Formula & Symmetry & System & Functional & Remark & Result \\
\hline
H grain-boundary diffusion in fcc Al along the Σ5 (310)[001] symmetric tilt boundary & - & - & r2SCAN & this method missed its lab check & sum of migration energy along [001] and any defect formation energy 0.28 eV; sum of migration energy along [1-30] and any defect formation energy 0.33 eV; activation energy difference relative to bulk diffusion, along the easiest direction 0.07 eV; ΔQ + E$_{seg}$ for the direction of lowest activation energy, with ΔQ = Q$_{gb}$ − Q$_{bulk}$ -0.30 eV \\
HF$_2$⁻ attack on a SiF$_3$-NHCH$_3$ cluster representing SiCN with Si–N bond rupture in aqueous medium & - & with 3 extra explicit water molecules and 1 M etchant, via an associative route & DLPNO-CCSD(T)/CBS//B3LYP-D4 plus ωB97M-V/SMD solvation & this method missed its lab check & G(reactant complex) − G(separated reactants) at 25 °C 29.6 kJ/mol; Gibbs free energy of the first intermediate (adduct) relative to the separated reactants at 25 °C -17.7 kJ/mol; Gibbs energy ΔG at 25 °C of transition state 2 (2 hydrogen transfers) referenced to infinitely separated reactants -0.9 kJ/mol; free energy of intermediate 2 (an adduct) with respect to the isolated reactants at 25 °C -61.0 kJ/mol; Gibbs energy ΔG of transition state 3 (silicon–fluorine bond formation) at 25 °C with respect to the reactants at infinite separation -39.5 kJ/mol; G(INT3, adduct) − G(separated reactants) at 25 °C -116.1 kJ/mol \\
V_Si + 4 H near the Si$_3$N$_4$/Si(001) interface & - & in the silicon, 1.2 Å away from interface 1 & TASK & one site in one model; shallow levels aren't counted & equilibrium charge state for any Fermi level position in the Si gap 0.00 e \\
non-crystalline Ga-Zn oxide of metal composition Ga:Zn = 2:1 & - & O atom (bonded to 2 Ga and 1 Zn; 3.30 Å from the defect) at interstitial H (charge +1; as a hydroxyl; nearest metals Ga at 2.5 Å, Ga at 2.6 Å, Ga at 2.7 Å, Zn at 2.9 Å and Ga at 2.9 Å) & r2SCAN & such values missed their lab check; a learned potential made the glass; includes a lasting rearrangement of the glass & ¹⁷O quadrupole coupling constant (C_Q) 5.15 MHz; EFG tensor asymmetry 0.61 \\
non-crystalline In-Zn oxide of metal composition In:Zn = 5:1 & - & random O atom, without defects & r2SCAN with half a core hole & such values missed their lab check; a learned potential made the glass & site-averaged O K-edge XANES onset energy (56 sites, 0.25 Mb cross-section criterion, 1 eV broadening, energy scale aligned with the measured ZnO peak) 531.32 eV; O K-edge XANES onset energy (minimum across 56 sites, 0.25 Mb cross-section criterion, 1 eV broadening, energy scale aligned with the measured ZnO peak) 530.52 eV; highest O K-edge XAS onset energy among 56 sites (at a cross section of 0.25 Mb, broadened by 1 eV, aligned to the experimental ZnO peak) 532.00 eV; 1σ width of the distribution of O K-edge absorption onset energies over 56 sites 0.31 eV; O K-edge absorption onset averaged over the 3 sites bonded to 2 In and 2 Zn (0.25 Mb threshold, 1 eV broadening, calibrated to the measured ZnO peak) 531.50 eV; photon energy at which the O K-edge absorption cross-section rises to 0.25 Mb (mean of the 17 sites where the absorber is bonded to 3 In, 1 eV broadening, calibrated on the experimental ZnO peak) 531.08 eV \\
clean TiO$_2$-terminated (001) surface of tetragonal SrTiO$_3$ & - & etch step CCl4(g) → CCl3 (on 2 Ti) + Cl (on 1 Ti), where the CCl3 is held only through its Cl, with no bond from its C to the surface (CCl4 breaking its C-Cl bond), 1.21 nm^2 surface supercell & rev-vdW-DF2//r2SCAN+rVV10 & not checked against measurements & adsorption energy before reaction (negative if bound) -0.55 eV; ΔE from the separated reactants to the product 0.40 eV; E(lowest product found) − E(separated reactants) for the same dissociation (product bonding may differ from the equation) -2.46 eV \\
tetragonal (P42/nmc) ZrO2 with Ti on 12.5% of the cation sites & - & clamped to the polar phase's (001) plane at 0% biaxial strain, in its own lowest orientation, one quasi-random Zr28Ti4O64 cell & HSE06 on r2SCAN+rVV10 geometries & not checked against measurements & HOMO energy relative to the polar Pca2_1 film, anion-aligned -0.15 eV; CBM relative to the polar Pca21 film's CBM, anion-aligned 0.13 eV \\
clean monoclinic ZrO$_2$(-111) slab & - & surface Zr atom (bonded to 6 O, and to N of the adsorbate; 0.8 Å below the adsorbate-free surface's top heavy atom; one of 2 alike) beside intact adsorbed Zr(NEtMe)4, surface coverage 0.75 nm⁻² & r2SCAN ΔSCF on r2SCAN+rVV10 geometries & its lab check passed, but had no case like this; less sure for a transition metal in a compound & Zr 3d5/2 relative binding energy (substrate line set to zero) -0.30 eV; initial-state Zr 3d5/2 chemical shift referenced to the substrate signal -0.23 eV; core-hole screening contribution to the Zr 3d5/2 BE shift relative to the substrate signal -0.07 eV \\
atomic O adsorbed on Ru(0001) precovered with 3.1 Me-amd per nm² & - & 1.59 nm² cell, Me-amd: N,N'-dimethylacetamidinate & rev-vdW-DF2 & - & minimum bond length from adsorbed-species oxygen to surface ruthenium 2.00 Å \\
reaction CO2* → CO* + O* on Si-terminated tetragonal MoSi2(112) precovered with 9.7 CO per nm² & - & cell cross-section 1.24 nm^2 & optB88-vdW//rev-vdW-DF2 & the same calculation in rev-vdW-DF2 missed its lab check on clean surfaces' barriers; the surface itself rearranges; the layer rearranges into a lower form than its reference; an adsorbed state may be short-lived; the layer has a lower arrangement that the search missed; the layer rearranges into a higher form than its reference, and a lower one may exist; may include a further rebuilding of the surface; the products may have a lower form, or attract; the top lies below the separated reactants or products & activation energy of the reverse reaction from the separately adsorbed products -0.34 eV \\
rhombohedral lanthanum aluminium oxide & - & interstitial hydrogen, μ$_{tot}$(q = 0) = 1 μB, μ$_{tot}$(q = -1) = 0 μB & HISS & one charge is never the lowest (negative U); this method missed its lab check & trap level E$_t$ − E$_v$ (0/-) 3.80 eV; trap depth E$_c$ − E$_t$ (0/-) 2.36 eV \\
4H-carborundum & P6$_3$mc & aluminum incorporated on the silicon sublattice adjacent to vanadium incorporated on the silicon sublattice, most stable geometry for each charge state & r2SCAN & the pair may not be bound; not checked against measurements & minimum principal component of the elastic dipole tensor, charge state -2, Fermi level at the valence band maximum (positive for expansion) 12.9 eV; middle principal elastic dipole moment at charge -2, Fermi level at VBM (sign convention: positive expands the crystal) 13.0 eV; most positive principal value of the elastic dipole tensor for charge state -2, Fermi level pinned at the VBM (positive for an expansive defect) 16.2 eV \\